Calculated properties

La2GaZn2Ge (P-6m2); PET-OMat-S (machine-learned potential); ΔEf -0.60 eV atom⁻¹
Zn6SSeTe4 (P3m1); BEEF-vdW (remark: doubtful: it includes the strain energy of another functional's geometry); ΔEf -0.52 eV atom⁻¹
Zr5Sn (Cmmm); DFT (r2SCAN); ΔEf -0.26 eV atom⁻¹
K3Cu3As2 (R-3m); PBEsol+D3; ΔEf -0.25 eV atom⁻¹
Cd2CuInS4 (I-42m); DFT-PBEsol; ΔEf -0.57 eV atom⁻¹
CaScZn4 (F-43m); DFT-PBEsol; ΔEf -0.28 eV atom⁻¹
Ca4Pd4MgZn (C2/m); SOGGA; ΔEf -0.58 eV atom⁻¹
M-type LuTaO4; MS0; ΔEf -3.39 eV atom⁻¹